First-principles data

Nb-site Ti (site 3 of 6) in Nb₃S₅ (P1) (1-in-12 replacement) was studied in DFT (PBEsol), where its substitution energy E_sub equals -0.2 eV.

Ti-site Ta in PtCoWTi (Pmmm) (1-in-8 replacement) was studied in DFT-LDA (remark: doubtful: it includes the strain energy of another functional's geometry), where its substitution energy E_sub equals 0.3 eV.

Within DFT-LDA, Al-site Cu in zinc-blende aluminium arsenide (F4̄3m) (1-in-16 replacement) (remark: doubtful: it includes the strain energy of another functional's geometry) is found to have a substitution energy E_sub of 2.5 eV.

Ga-site Ir in wurtzite gallium(III) phosphide (P6₃mc) (1-in-18 replacement) was studied in HSE06 hybrid DFT (remark: doubtful: it includes the strain energy of another functional's geometry), where its substitution energy E_sub equals 2.2 eV.

W-site Mn (6-fold site) in Al₂W₃Zr₃C₄ (P3̄m1) (1-in-12 replacement) was studied in PET-OMat-S (machine-learned potential), where its substitution energy E_sub equals 0.8 eV.

Within BEEF-vdW, Zn-site In in ZnAuLaAs₂ (P3m1) (1-in-9 replacement) (remark: doubtful: it includes the strain energy of another functional's geometry) is found to have a substitution energy E_sub of 0.6 eV.

Within r2SCAN meta-GGA, S-site N in WCs₂SBr₅ (I4mm) (1-in-4 replacement) is found to have a substitution energy E_sub of 0.5 eV.

Within BEEF-vdW, Mg-site Cu in Ag₃AuMg (C2/c) (1-in-6 replacement) (remark: doubtful: it includes the strain energy of another functional's geometry) is found to have a substitution energy E_sub of 1.1 eV.

Within optPBE-vdW, Cl-site S (2-fold site) in IrNaK₂Cl₆ (I4/m) (1-in-18 replacement) (remark: doubtful: it includes the strain energy of another functional's geometry) is found to have a substitution energy E_sub of 1.9 eV.

Zn substituting for Ga in Mg2Rh5GaB2 (P4/mbm) (1 in 4) was studied in r2SCAN meta-GGA, where its substitution energy E_sub equals 0.7 eV.

Within DFT (PBEsol), Pb substituting for In (site 3 of 3) in In4Ga3AlN8 (Cmm2) (1 in 8) is found to have a substitution energy E_sub of 2.1 eV.

Within DFT (PBEsol), Sn-site Bi in SnCoNa₂O₄ (P2/m) (1-in-4 replacement) is found to have a substitution energy E_sub of 2.1 eV.

Within mBEEF, Ag substituting for Mg in MgLaSn (P63/mmc) (1 in 12) (remark: doubtful: it includes the strain energy of another functional's geometry) is found to have a substitution energy E_sub of -0.3 eV.

Al-site Si (site 2 of 5) in Al₅In₃PAs₇ (Cm) (1-in-15 replacement) was studied in r2SCAN meta-GGA (remark: doubtful), where its substitution energy E_sub equals 2.1 eV.

Si-site Pb (9-fold site) in Rh₃ScSi₇ (R3̄c) (1-in-28 replacement) was studied in r2SCAN meta-GGA, where its substitution energy E_sub equals 2.6 eV.

Within r2SCAN meta-GGA, Sn substituting for Pb (6-fold site) in Pd3Pb2Se2 (R-3m) (1 in 8) is found to have a substitution energy E_sub of 0.2 eV.

Within r2SCAN meta-GGA, Ga-site Pb in GaZnSc₂ (P4/mmm) (1-in-8 replacement) is found to have a substitution energy E_sub of 0.7 eV.

Within DFT-LDA, Se-site I (site 2 of 2) in SnCdAg₂SSe₃ (Cm) (1-in-12 replacement) (remark: doubtful: it includes the strain energy of another functional's geometry) is found to have a substitution energy E_sub of 0.2 eV.

Ag-site Nb (5-fold site) in Ag₆SiSO₈ (I4₁/amd) (1-in-12 replacement) was studied in DFT-LDA (remark: doubtful: it includes the strain energy of another functional's geometry), where its substitution energy E_sub equals -2.0 eV.

Sc-site Lu in Sc₂KRbS₄ (P6̄m2) (1-in-8 replacement) was studied in rev-vdW-DF2 (remark: doubtful: it includes the strain energy of another functional's geometry), where its substitution energy E_sub equals -0.2 eV.

Within HSE06 hybrid DFT, Al substituting for Ge in GeSi4 (I41/amd) (1 in 10) (remark: doubtful: it includes the strain energy of another functional's geometry) is found to have a substitution energy E_sub of 1.2 eV.

Within DFT (PBEsol), P-site Te in GaIn₃PSb₃ (R3m) (1-in-4 replacement) is found to have a substitution energy E_sub of 0.0 eV.

Hg-site Ga (site 1 of 2) in Hg₂Cd₂MgTe₅ (Cm) (1-in-6 replacement) was studied in PET-MAD-S 1.6 (machine-learned potential), where its substitution energy E_sub equals -0.3 eV.

Within SCAN, C-site N (site 2 of 4) in SnSi₅C₆ (R3) (1-in-24 replacement) (remark: doubtful: it includes the strain energy of another functional's geometry) is found to have a substitution energy E_sub of 0.8 eV.

Al-site In (site 2 of 3) in Al₅Mo (P6₃22) (1-in-30 replacement) was studied in TM (remark: doubtful: it includes the strain energy of another functional's geometry), where its substitution energy E_sub equals 1.0 eV.

Sr-site Ag in rock-salt strontia (Fm3̄m) (1-in-16 replacement) was studied in AM05 (remark: doubtful: it includes the strain energy of another functional's geometry), where its substitution energy E_sub equals 6.1 eV.

Pt-site Fe (next to 2 Mo, 6 Ni and 4 Pt) in Ni₅Pt₆Mo (Cmmm) (1-in-18 replacement) was studied in DFT (PBEsol), where its substitution energy E_sub equals 0.1 eV.

Within r2SCAN meta-GGA, Ge substituting for As in Ag2VAsO6 (P-1) (1 in 4) is found to have a substitution energy E_sub of 0.1 eV.

Mo-site Pt (site 2 of 2) in MoN (molybdenum mononitride) (P6₃/mmc) (1-in-16 replacement) was studied in PET-OMat-S (machine-learned potential) (remark: doubtful), where its substitution energy E_sub equals 4.3 eV.

Within r2SCAN meta-GGA, Re substituting for Mn in Hf2CrMn3 (R-3m) (1 in 12) (remark: doubtful) is found to have a substitution energy E_sub of -0.4 eV.

Li-site Al (site 1 of 3) in TaLi₇O₆ (R3) (1-in-14 replacement) was studied in DFT (PBEsol), where its substitution energy E_sub equals 3.2 eV.

Ag-site Zn in V₃Ag₂S₆Te (P6̄2m) (1-in-6 replacement) was studied in DFT-LDA (remark: doubtful: it includes the strain energy of another functional's geometry), where its substitution energy E_sub equals -0.3 eV.